## the reaction Rh(CH2CHCCH2)* → Rh* + CH2CHCCH2* on Rh(211)
RPBE//rev-vdW-DF2 results
activation energy (Ea) relative to the adsorbed reactant state: 0.68 eV

## reaction Ru(C2H5)Cp(CO)2* → RuCp(CO)2* + C2H5* on Ru(10-15)
optB88-vdW//rev-vdW-DF2 results
remark: the same calculation in rev-vdW-DF2 missed its lab check
activation energy (Ea) relative to the adsorbed reactant state: 1.02 eV
Ea,app (from the gas-phase reactant): -2.31 eV

## formation of acac* and O* from CH3C(O)2CHC(CH3)O* on the (111) surface of Ir, acac: acetylacetonate
r2SCAN+rVV10//rev-vdW-DF2 results
remark: the same calculation in rev-vdW-DF2 missed its lab check
activation energy (Ea) relative to the adsorbed reactant state: 0.83 eV

## bond scission of adsorbed CH2CHCH2O that gives CH2CHCHO* and H* on copper (111)
r2SCAN+rVV10//rev-vdW-DF2 results
remark: the same calculation in rev-vdW-DF2 missed its lab check
activation energy (Ea) relative to the adsorbed reactant state: 0.86 eV

## cyclo[C(CHCH)CHCHCHCHCH]* → cyclo[C(CHC)CHCHCHCHCH]* + H* on Mo(111)
RPBE//rev-vdW-DF2 results
activation energy (Ea) relative to the adsorbed reactant state: 0.37 eV

## Al(CH3)Cl2* dissociation into AlCl2* and CH3* on the Al/Ni-terminated NiAl(110) surface
RPBE//rev-vdW-DF2 results
activation energy (Ea) relative to the adsorbed reactant state: 0.75 eV
Ea,app (from the gas-phase reactant): 0.12 eV

## CH2CCH* → CHCCH* + H* on Co/Si-terminated CoSi2(110)
RPBE//rev-vdW-DF2 results
activation energy (Ea) relative to the adsorbed reactant state: 1.21 eV

## surface decomposition of SiClI3* to SiI3* + Cl* on the Si termination of NbSi2(10-12)
r2SCAN+rVV10//rev-vdW-DF2 results
remark: the same calculation in rev-vdW-DF2 missed its lab check; the path may rise further; only an estimate, as no saddle converged
activation energy (Ea) relative to the adsorbed reactant state: 0.17 eV
Ea,app (from the gas-phase reactant): -0.64 eV

## reaction Ru(C6H6)* → Ru(cyclo[CCHCHCHCHCH])* + H* on Al-terminated RuAl(100)
r2SCAN+rVV10//rev-vdW-DF2 results
remark: the same calculation in rev-vdW-DF2 missed its lab check
activation energy (Ea) relative to the adsorbed reactant state: 2.41 eV

## N(CH3)2(a) → CH3NCH2(a) + H(a) on Si-terminated C54-TiSi2(111) with 8.8 atoms/nm² of predeposited Si, 1.36 nm² of surface per periodic cell
RPBE//rev-vdW-DF2 results
activation energy (Ea) relative to the adsorbed reactant state: 1.58 eV
reverse barrier height, Eb,rev, from products at infinite separation on the surface: 0.84 eV
ETS(covered) − ETS(clean), both relative to the gas phase: 0.15 eV

## surface reaction CH2CH(a) → CH2(a) + CH(a) over Si-terminated PtSi(011) (axes b < a < c)
RPBE//rev-vdW-DF2 results
activation energy (Ea) relative to the adsorbed reactant state: 2.38 eV

## H loss from SiHOC(CH3)(CHC(CH3)(O))* to give SiOC(CH3)(CHC(CH3)(O))* + H* on RhSi(011) (MnP-type, Si-terminated, axis convention b < a < c)
RPBE//rev-vdW-DF2 results
activation energy (Ea) relative to the adsorbed reactant state: 0.71 eV

## the reaction CH2* → CH* + H* on Ru/Si-terminated CsCl-type RuSi(110)
rev-vdW-DF2 results
remark: this method missed its lab check
activation energy (Ea) relative to the adsorbed reactant state: 0.24 eV

## the reaction Ni(CH3C(O)CHC(CH2)O)(acac)* → Ni(acac)* + CH3C(O)CHC(CH2)O* on Ni/Si-terminated NiSi(111), acac: acetylacetonate
rev-vdW-DF2 results
remark: this method missed its lab check; close to its periodic image, so may depend on the cell's size; the surface itself rearranges; the barrier may be too low, as DFT didn't follow the whole path
activation energy (Ea) relative to the adsorbed reactant state: 0.63 eV

## fragmentation of adsorbed CHNH2 into NH2 and CH adspecies on Si-terminated t-MoSi2(112)
r2SCAN+rVV10//rev-vdW-DF2 results
remark: the same calculation in rev-vdW-DF2 missed its lab check; the surface itself rearranges
activation energy (Ea) relative to the adsorbed reactant state: 0.58 eV

## reaction Hf(N(CH3)2)(NH)* → Hf(HN(CH3)2)N* on Hf/N-terminated HfN(100)
optB88-vdW//rev-vdW-DF2 results
remark: the same calculation in rev-vdW-DF2 missed its lab check; the program warned about an electronic state
activation energy (Ea) relative to the adsorbed reactant state: 2.22 eV

## surface decomposition of SiBrCl3* to SiCl3* + Br* on the Si termination of Mo5Si3(110)
rev-vdW-DF2 results
remark: this method missed its lab check; DFT didn't follow the whole path
activation energy (Ea) relative to the adsorbed reactant state: 0.35 eV
Ea,app (from the gas-phase reactant): -0.08 eV

## NH2NH* → NHNH* + H* on N/Ti-terminated TiN(100)
optB88-vdW//rev-vdW-DF2 results
remark: the same calculation in rev-vdW-DF2 missed its lab check
activation energy (Ea) relative to the adsorbed reactant state: 1.13 eV

## reaction Mo(CH3NCH2)* → Mo* + CH3NCH2* on Mo/N-terminated β-Mo2N(001)
optB88-vdW//rev-vdW-DF2 results
remark: the same calculation in rev-vdW-DF2 missed its lab check; the barrier may be too low, as DFT didn't follow the whole path
activation energy (Ea) relative to the adsorbed reactant state: 0.63 eV

## the reaction cyclo[CH2CH2CH2CH2CH2]* → cyclo[CH2CH2CH2CH2CH]* + H* on Co(0001)
RPBE//rev-vdW-DF2 results
remark: the reactant is unbound in this method, so this means little
activation energy (Ea) relative to the adsorbed reactant state: 1.15 eV

## the reaction CH3CH(CH3)OH* → CH3C(CH3)OH* + H* on Ni(111)
RPBE//rev-vdW-DF2 results
activation energy (Ea) relative to the adsorbed reactant state: 1.13 eV
Ea,app (from the gas-phase reactant): 1.21 eV

## surface decomposition of CH3CH2CH2* to CH3CHCH2* + H* on the Si termination of NiSi2(111)
r2SCAN+rVV10//rev-vdW-DF2 results
remark: the same calculation in rev-vdW-DF2 missed its lab check
activation energy (Ea) relative to the adsorbed reactant state: 1.64 eV

## dissociation of Al(acac)(CH3)* into Al(CH3)* and acac* on Al/Sc-terminated Al3Sc(111), acac: acetylacetonate
RPBE//rev-vdW-DF2 results
remark: DFT didn't follow the whole path
activation energy (Ea) relative to the adsorbed reactant state: 0.54 eV

## CH2C(a) → CH2(a) + C(a), RhAl(110), Al/Rh termination
r2SCAN+rVV10//rev-vdW-DF2 results
remark: the same calculation in rev-vdW-DF2 missed its lab check
activation energy (Ea) relative to the adsorbed reactant state: 2.22 eV